First-principles data

InGaZnO₄ (IGZO) [P2/m], substitutional nitrogen on the oxygen site (NO), Ga and Zn ordered in rows, charge +1, spin 1, on the O site with 2 Ga and 2 Zn at a mean 1.99 Å, about Cs symmetry, nucleus: Ga with 4 O at 1.84 to 1.88 Å, 2.67 Å from the atom with the most spin by DFT-HSE06 (remark: this charge is never the stable one; the isotropic part lacks core polarization) → A_iso(⁶⁹Ga) -29.0 MHz, dipolar hyperfine coupling T(⁶⁹Ga) (A∥ = A_iso + 2T) 0.63 MHz
wurtzite GaN [P63mc], interstitial N, charge +2, spin 1/2, about C1 symmetry, nucleus: Ga with 4 N at 1.92 to 1.95 Å, 5.38 Å from the atom with the most spin by r²SCAN on HSE06 geometries (remark: the isotropic part lacks core polarization; in a test radical the isotropic part was over 25% off the all-electron value) → A_iso(⁶⁹Ga) 10.9 MHz, dipolar hyperfine coupling T(⁶⁹Ga) (A∥ = A_iso + 2T) 1.44 MHz
monoclinic gallia, substitutional arsenic on the oxygen site (AsO), charge 0, spin 1/2, on the O site with 3 Ga at a mean 1.91 Å, about Cs symmetry, nucleus: Ga with 3 O at 1.83 to 1.84 Å and 1 As at 2.26 Å, 2.26 Å from the atom with the most spin by r²SCAN on HSE06 geometries (remark: this charge is never the stable one; the isotropic part lacks core polarization; in a test radical the isotropic part was over 25% off the all-electron value) → A_iso(⁶⁹Ga) -61.6 MHz, dipolar hyperfine coupling T(⁶⁹Ga) (A∥ = A_iso + 2T) 3.59 MHz
zinc-blende gallium(III) arsenide, substitutional fluorine on the arsenic site (FAs), charge +1, spin 1/2, about Cs symmetry, nucleus: Ga with 3 As at 2.45 to 2.48 Å, with the most spin by r²SCAN on HSE06 geometries (remark: this charge is never the stable one; the isotropic part lacks core polarization; in a test radical the isotropic part was over 25% off the all-electron value) → A_iso(⁶⁹Ga) 1438 MHz, dipolar hyperfine coupling T(⁶⁹Ga) (A∥ = A_iso + 2T) 80.2 MHz